Simulation summary

HSE gives F on O's site next to interstitial F in monoclinic ZrO2 in P21/c (charge +1, spin 1/2, on the O site with 3 Zr at a mean 2.09 Å, about C1 symmetry, nucleus: Zr with 7 O at 2.06 to 2.27 Å, 2.16 Å from the atom with the most spin) (remark: the isotropic part lacks core polarization) an axial ⁹¹Zr hyperfine coupling b (A∥ = a + 2b) of -0.54 MHz.